First-principles data

With DFT-r2SCAN, we obtain for EuTb2S4 (I-42d) a ΔE_f of -2.41 eV atom⁻¹.
With DFT-HSE06, we obtain for BaZn2(AsO4)2 (P21/c) a ΔE_f of -1.81 eV atom⁻¹.
Calculations on Mn3Fe3Si2B (P-62m) with DFT-r2SCAN yield a ΔE_f of -0.32 eV atom⁻¹.
Calculations on In2Sn3S7 (P21/m) with r2SCAN+rVV10 yield a ΔE_f of -0.60 eV atom⁻¹.
Calculations on Ba2PtZn (Amm2) with DFT-r2SCAN yield a ΔE_f of -0.57 eV atom⁻¹.
Calculations on KLiSn (I4/mmm) with DFT-r2SCAN yield a ΔE_f of -0.35 eV atom⁻¹.
With DFT-r2SCAN, we obtain for Mn3Sn2 (Pnma) a ΔE_f of -0.06 eV atom⁻¹.
Calculations on ZnSe2 (P-421m) with r2SCAN+rVV10 yield a ΔE_f of -0.45 eV atom⁻¹.
Calculations on Sc4AsTe3 (P-3m1) with r2SCAN+rVV10 yield a ΔE_f of -1.46 eV atom⁻¹.
Calculations on ThRu3B2 (P6/mmm) with DFT-r2SCAN yield a ΔE_f of -0.55 eV atom⁻¹.
With r2SCAN+rVV10, we obtain for Y2TeS (R3m) a ΔE_f of -1.97 eV atom⁻¹.
With DFT-PBEsol, we obtain for LaPtIn (P-62m) a ΔE_f of -0.97 eV atom⁻¹.